Computed values

[rVV10] BiTeSe4 (P-1), Pb substituting for Bi, 1 in 6: DOS near E_F (about ±0.4 eV) = 0.567 states/eV per atom
[r²SCAN+D3(BJ)-ATM] A15 Ta3Au (Pm-3n): DOS near E_F (about ±0.4 eV) = 1.075 states/eV per atom
[OFR2] Sr3La3ScSe8 (R-3m, #166), V_{Se}^{0} defect (5-fold site), 30-atom cell: DOS near E_F (about ±0.4 eV) = 0.483 states/eV per atom
[GGA-PBEsol] Cr4GeSe8 (F-43m, #216): DOS near E_F (about ±0.4 eV) = 0.343 states/eV per atom, near-E_F spin polarization = 59.97 %, largest local magnetic moment (spin contribution) = 2.715 μB
[GGA-PBEsol] L12 Fe3Pt, Zn_{Pt} defect, 25% Zn: DOS near E_F (about ±0.4 eV) = 1.196 states/eV per atom, near-E_F spin polarization = -26.72 %, M_tot per cell = 31.14 μB, largest local magnetic moment (spin contribution) = 2.554 μB
[r²SCAN+SOC] BaIn3Bi2 (C2/m): DOS near E_F (about ±0.4 eV) = 0.395 states/eV per atom
[HSE] VWRhPt (Pmmm, #47), Cu_{Pt} defect, 1 in 8: DOS near E_F (about ±0.4 eV) = 0.435 states/eV per atom
[DFT-LDA] TaWMo2Ge4Si4 (Imm2): DOS near E_F (about ±0.4 eV) = 0.279 states/eV per atom
[optB88-vdW] Sr8RhAu2 (C2/m, #12), Ag_{Au} defect, 1 in 6: DOS near E_F (about ±0.4 eV) = 0.665 states/eV per atom
[r²SCAN+D3(BJ)] ordered SnS1.5Te0.5 (P3m1, #156), V_{Te}^{0} defect, 24-atom cell: DOS near E_F (about ±0.4 eV) = 0.266 states/eV per atom
[GAM] Lu2Ir2O7 pyrochlore, N_{O} defect (next to 4 Lu), 1 in 28: DOS near E_F (about ±0.4 eV) = 0.502 states/eV per atom
[r²SCAN] NbS2 (R-3m, #166): DOS near E_F (about ±0.4 eV) = 0.512 states/eV per atom
[GGA-PBEsol] ordered SnCd0.5Hg0.5S2 (P2/m, #10): DOS near E_F (about ±0.4 eV) = 0.209 states/eV per atom
[rMS-RPBEl] LaRu2Sb2 (P4/nmm): DOS near E_F (about ±0.4 eV) = 0.628 states/eV per atom
[vdW-DF3-opt1] CaLa3Ti4O12 (Pm), F substituting for O (site 7 of 8), 1 in 24: DOS near E_F (about ±0.4 eV) = 0.427 states/eV per atom
[r²SCAN] ScAl2Si2 (P-3m1, #164): DOS near E_F (about ±0.4 eV) = 0.314 states/eV per atom